An In atom (bonded to 6 O; 3.62 Å from the defect) at interstitial H (charge -1; as H on metal; nearest metals Zn at 1.7 Å, Ga at 1.7 Å, Ga at 3.1 Å, In at 3.4 Å and In at 3.4 Å) in amorphous InGaZnO4 was studied in LAK on r²SCAN geometries (remark: such values missed their lab check, which had only other elements; a learned potential made the glass; usually not the lowest form at this charge; includes a lasting rearrangement of the glass), where its C_Q(¹¹⁵In) equals 197 MHz.